When an ordered monolayer of the thiol C11H24S (R-SH → RS* + ½ H2, R = undecyl) on bare Ni(111) surface (5.5 molecules per nm², 2 per cell) is calculated with rev-vdW-DF2 (remark: not checked against measurements; uncertain by about 0.2 μB), the FM slab spin moment difference, coated minus uncoated is -0.3 μB per molecule.